DFT results

Nb2GaC MAX phase (No. 194)
functional: r2SCAN
remark: metallic, and in good metals electrons carry most of the heat
Wiedemann–Franz electronic thermal conductivity at 300 K: 31 W/(m·K)
K/G: 1.68
longitudinal speed of sound: 6.63 km/s
shear sound velocity: 3.82 km/s
average acoustic velocity: 4.24 km/s
θ_Debye: 518 K
κL,min: 1.3 W/(m·K)

Ba2CuN2 (No. 139)
functional: r2SCAN
remark: metallic, and in good metals electrons carry most of the heat
Wiedemann–Franz electronic thermal conductivity at 300 K: 18 W/(m·K)
K/G: 2.44
longitudinal speed of sound: 4.17 km/s
shear sound velocity: 2.15 km/s
average acoustic velocity: 2.40 km/s
θ_Debye: 257 K
κL,min: 0.61 W/(m·K)

HfTa3C2As2 (P3m1)
functional: r2SCAN
remark: metallic, and in good metals electrons carry most of the heat
Wiedemann–Franz electronic thermal conductivity at 300 K: 35 W/(m·K)
K/G: 1.57
longitudinal speed of sound: 5.63 km/s
shear sound velocity: 3.30 km/s
average acoustic velocity: 3.66 km/s
θ_Debye: 447 K
κL,min: 1.1 W/(m·K)

Sr4Rh (Cmce)
functional: r2SCAN+rVV10
remark: metallic, and in good metals electrons carry most of the heat
κe at 300 K (Wiedemann–Franz, r2SCAN): 34 W/(m·K)
K/G: 1.71
longitudinal speed of sound: 2.93 km/s
shear sound velocity: 1.68 km/s
average acoustic velocity: 1.86 km/s
θ_Debye: 157 K
κL,min: 0.28 W/(m·K)

TaPdPtCu (No. 119)
functional: r2SCAN
remark: metallic, and in good metals electrons carry most of the heat
Wiedemann–Franz electronic thermal conductivity at 300 K: 11 W/(m·K)
K/G: 2.89
longitudinal speed of sound: 4.75 km/s
shear sound velocity: 2.31 km/s
average acoustic velocity: 2.60 km/s
θ_Debye: 316 K
κL,min: 0.87 W/(m·K)

Ni2ZrSn (Fm-3m)
functional: r2SCAN
remark: metallic, and in good metals electrons carry most of the heat
Wiedemann–Franz electronic thermal conductivity at 300 K: 13 W/(m·K)
K/G: 3.00
longitudinal speed of sound: 5.15 km/s
shear sound velocity: 2.47 km/s
average acoustic velocity: 2.78 km/s
θ_Debye: 333 K
κL,min: 0.91 W/(m·K)
measured: Debye temperature 318 K (Heusler)

D022 MoNi3 (I4/mmm)
functional: r2SCAN
remark: metallic, and in good metals electrons carry most of the heat
Wiedemann–Franz electronic thermal conductivity at 300 K: 37 W/(m·K)
K/G: 2.51
longitudinal speed of sound: 6.33 km/s
shear sound velocity: 3.23 km/s
average acoustic velocity: 3.62 km/s
θ_Debye: 477 K
κL,min: 1.4 W/(m·K)

ZrGeSb (No. 129)
functional: r2SCAN
remark: metallic, and in good metals electrons carry most of the heat
Wiedemann–Franz electronic thermal conductivity at 300 K: 32 W/(m·K)
K/G: 1.34
longitudinal speed of sound: 5.31 km/s
shear sound velocity: 3.25 km/s
average acoustic velocity: 3.59 km/s
θ_Debye: 386 K
κL,min: 0.86 W/(m·K)

Mo3B2 (No. 127)
functional: r2SCAN
remark: metallic, and in good metals electrons carry most of the heat
Wiedemann–Franz electronic thermal conductivity at 300 K: 34 W/(m·K)
K/G: 1.72
longitudinal speed of sound: 7.86 km/s
shear sound velocity: 4.50 km/s
average acoustic velocity: 5.00 km/s
θ_Debye: 662 K
κL,min: 1.9 W/(m·K)

LaNiCuGa (R3m)
functional: r2SCAN
remark: metallic, and in good metals electrons carry most of the heat
Wiedemann–Franz electronic thermal conductivity at 300 K: 23 W/(m·K)
K/G: 2.64
longitudinal speed of sound: 4.23 km/s
shear sound velocity: 2.13 km/s
average acoustic velocity: 2.38 km/s
θ_Debye: 266 K
κL,min: 0.66 W/(m·K)

NbMoB2 (No. 38)
functional: r2SCAN
remark: metallic, and in good metals electrons carry most of the heat
Wiedemann–Franz electronic thermal conductivity at 300 K: 51 W/(m·K)
K/G: 1.47
longitudinal speed of sound: 8.38 km/s
shear sound velocity: 5.00 km/s
average acoustic velocity: 5.54 km/s
θ_Debye: 745 K
κL,min: 2.1 W/(m·K)

PrPdIn (No. 189)
functional: r2SCAN
remark: metallic, and in good metals electrons carry most of the heat
Wiedemann–Franz electronic thermal conductivity at 300 K: 9.7 W/(m·K)
K/G: 3.37
longitudinal speed of sound: 3.74 km/s
shear sound velocity: 1.72 km/s
average acoustic velocity: 1.94 km/s
θ_Debye: 202 K
κL,min: 0.49 W/(m·K)

Ti5C3As2 (No. 166)
functional: r2SCAN
remark: metallic, and in good metals electrons carry most of the heat
carrier thermal conductivity LσT at 300 K calculated with PBEsol: 24 W/(m·K)
K/G: 2.14
longitudinal speed of sound: 7.50 km/s
shear sound velocity: 4.02 km/s
average acoustic velocity: 4.49 km/s
θ_Debye: 575 K
κL,min: 1.6 W/(m·K)

ScPdGa (No. 62)
functional: r2SCAN
remark: metallic, and in good metals electrons carry most of the heat
Wiedemann–Franz electronic thermal conductivity at 300 K: 19 W/(m·K)
K/G: 3.27
longitudinal speed of sound: 4.78 km/s
shear sound velocity: 2.23 km/s
average acoustic velocity: 2.51 km/s
θ_Debye: 289 K
κL,min: 0.77 W/(m·K)

BaMgAg2In (I-4m2)
functional: r2SCAN
remark: metallic, and in good metals electrons carry most of the heat
Wiedemann–Franz electronic thermal conductivity at 300 K: 33 W/(m·K)
K/G: 3.47
longitudinal speed of sound: 3.16 km/s
shear sound velocity: 1.44 km/s
average acoustic velocity: 1.63 km/s
θ_Debye: 162 K
κL,min: 0.38 W/(m·K)

YScPdCu (No. 38)
functional: r2SCAN
remark: metallic, and in good metals electrons carry most of the heat
Wiedemann–Franz electronic thermal conductivity at 300 K: 26 W/(m·K)
K/G: 3.54
longitudinal speed of sound: 4.36 km/s
shear sound velocity: 1.97 km/s
average acoustic velocity: 2.23 km/s
θ_Debye: 244 K
κL,min: 0.62 W/(m·K)